Computed values

[r²SCAN with HSE06 band edges] Dy2OS2 (Pnma), O on the S site (OS), site 4c at 0.4 0.25 0.01: ZPL energy for electron capture by the +1 charge state = 2.90 eV, relaxation energy for electron capture in charge state +1 = 0.77 eV, average vibrational quantum for electron capture by a centre of charge +1 = 33 meV, Huang–Rhys factor (lower bound) for electron capture in the +1 charge state = 23.8, classical barrier for electron capture by multiphonon emission at a center of charge +1 = 1.46 eV, free-to-bound emission peak (radiative electron capture, initial q = +1) = 2.13 eV
[r²SCAN with HSE06 band edges] Li2CaGeO4 (I-42m), O vacancy defect (VO) (remark: further charges may be stable): ZPL energy for electron capture by the +1 charge state = 3.68 eV, relaxation energy for electron capture in charge state +1 = 1.33 eV, average vibrational quantum for electron capture by a centre of charge +1 = 59 meV, Huang–Rhys factor (lower bound) for electron capture in the +1 charge state = 22.5, classical barrier for electron capture by multiphonon emission at a center of charge +1 = 1.03 eV, free-to-bound emission peak (radiative electron capture, initial q = +1) = 2.35 eV
[r²SCAN with HSE06 band edges] RbLiMoO4 (Cc), O-site F (FO), site 4a at 0.24 0.21 0.57: E_ZPL (hole capture, initial charge 0) = 3.92 eV, Franck–Condon shift for hole capture at charge 0 = 1.53 eV, avg. phonon energy (h⁺ capture at q = 0) = 56 meV, crossing-point barrier for nonradiative multiphonon hole capture by the center in charge state 0 = 0.93 eV, peak photon energy emitted if hole capture by the 0 charge state is radiative = 2.39 eV, emission FWHM at 300 K for hole capture in charge state 0 = 0.78 eV
[DFT-HSE06] alpha-Al2O3 (R-3c), Zr on Al's site: E_ZPL (hole capture, initial charge 0) = 6.14 eV, Franck–Condon shift for hole capture at charge 0 = 1.13 eV, avg. phonon energy (h⁺ capture at q = 0) = 93 meV, Huang–Rhys factor S (lower bound, hole capture, q = 0) = 12.2, crossing-point barrier for nonradiative multiphonon hole capture by the center in charge state 0 = 5.53 eV, peak photon energy emitted if hole capture by the 0 charge state is radiative = 5.00 eV